First-principles data

Crystal & Space group & Functional & Result \\
\hline
PtPb4 & P4/nbm & r2SCAN & lowest plasmon energy ħω_pl 11.86 eV; hyperbolic bandwidth 0.00 eV \\
SrPt2 & Fd-3m & r2SCAN & lowest plasmon energy ħω_pl 22.02 eV \\
Fe5Si3 & P63/mcm & r2SCAN & lowest plasmon energy ħω_pl 20.21 eV \\
Pt5Ge2 & C2/c & r2SCAN & lowest plasmon energy ħω_pl 20.51 eV \\